- CoAu3Cu2Sn6 in P-3m1: PET-OMat-S (machine-learned potential) volume 21.0 Å³ per atom
- Nb3WO8 in C2/m: optB88-vdW average DOS within approximately ±0.4 eV of the Fermi level 0.452 states/eV per atom
- tetragonal SrHfO3 in I4/mcm: PBEsol enthalpy of formation -3.48 eV/atom [experimental value: SrHfO3 (Pnma): formation enthalpy -426.26 kcal/mol (298 K)]
- In$_2$Ga$_2$SSe$_3$ in #156, neutral Se monovacancy (site 2 of 3), +1% biaxial strain in the (0001) plane of the ordered structure, 32-atom supercell: PBE+D3(BJ) calculated largest gap near E$_F$ 0.313 eV, calculated E$_{gap}$ (HOMO-LUMO) 0.151 eV
- HfTiN$_2$ in #123: PBEsol lattice parameter along the a axis 3.094 Å, c-axis length 4.365 Å
- Y$_3$Au$_2$ in #127, neutral interstitial H atom, periodic cell with 30 atoms: PW91 average DOS within approximately ±0.4 eV of the Fermi level 1.020 states/eV per atom
- rock-salt ScN in Fm-3m: r2SCAN longitudinal wave velocity of the polycrystalline aggregate 10.11 km s⁻¹, polycrystalline shear wave velocity 6.274 km s⁻¹, Debye temperature (elastic) 915.7 K [experimental value: Debye temperature 721 K]
- C11b NbSi$_2$ in #139, (0 0 1) surface plane, 16.3 Å thick: r2SCAN (remark: doubtful: it includes the strain energy of another functional's geometry) surface energy per unit area 1.81 J/m^2